formula  symmetry  case  method  remark  result
Pb₂Ge₃  R-3m, rhombohedral  -  r2SCAN  -  density 7.233 g/cm³; mean nearest-neighbour (NN) spacing 2.652 Å; lattice parameter a 3.998 Å; cell length c 62.91 Å; ⟨d⟩ from the Pb site to its 4 NNs 3.136 Å
La₃Zn₂Sn  P4/mmm, tetragonal  -  r2SCAN  -  DOS within ~0.2 eV of E_F 0.856 states/eV per atom; free-carrier plasma energy averaged over all directions 3.542 eV; Drude ħω_p (ab-plane component) 3.731 eV; free-carrier plasma energy in the c direction 3.129 eV; orientation-averaged ρλ product 17.91 10⁻¹⁶ Ω m²; (ρλ)_ab 16.41 10⁻¹⁶ Ω m²
SrMgPdGe₂  I-4m2, tetragonal  [100]–[001] shear strain: +1.5%  HSE06  -  DOS within ~0.2 eV of E_F 0.272 states/eV per atom; strain energy per atom 0.805 meV per atom; tangential stress 0.806 GPa
HfNb₂O₇  Pa-3, cubic  with the lattice vectors of HfV₂O₇  r2SCAN  -  total (electronic + ionic) dielectric constant 10.8
Ga₃B₂Sb₅  Imm2, orthorhombic  -  BLYP  doubtful: it includes the strain energy of another functional's geometry  E_f 0.16 eV/atom
SrZn₂Ag₃  P6/mmm, hexagonal  -  optB88-vdW  -  theoretical band gap E_g 0.00 eV
HgSc₂Se₂Te₂  C2, monoclinic  +3% isotropic strain within the (001) plane  r2SCAN+D3(BJ)  -  theoretical E_g^dir 1.581 eV
AgICl₆  Fm-3m, cubic  -  LDA  -  G_VRH 12.94 GPa; Hill-averaged Young's modulus 34.97 GPa; stiffness matrix element C11 86.48 GPa; stiffness matrix element C12 15.54 GPa; stiffness matrix element C44 5.54 GPa; Poisson's ratio (Voigt–Reuss–Hill average) 0.351
LaTi₂PdRh  Fmm2, orthorhombic  -  PET-MAD-S 1.6 (machine-learned potential)  -  ω_max(Γ) of the simulation cell 307.4 cm^-1
L12 HfPt₃  -  -  PBEsol  -  lowest ω_opt(Γ) (< 0 if imaginary) 117.4 cm^-1
ScAgSe2  R3m  -  r2SCAN  -  E_f -1.28 eV/atom
TiNb₂B₆  R-3m, rhombohedral  -  PET-OMAD-S (machine-learned potential)  -  stiffness matrix element C44 226.2 GPa; Poisson's ratio (Voigt–Reuss–Hill average) 0.162; longitudinal wave velocity of the polycrystalline aggregate 9.082 km s⁻¹; polycrystalline shear wave velocity 5.769 km s⁻¹; Debye temperature (elastic) 912.6 K